{"compound": "Ga₂InAsSb₂", "space_group": "P3m1", "method": "PBEsol", "V/N [Å³/atom]": 28.5}
{"compound": "Al₂AsP", "space_group": "P3m1", "system": "(2,2) superlattice", "method": "PBE", "V/N [Å³/atom]": 22.1}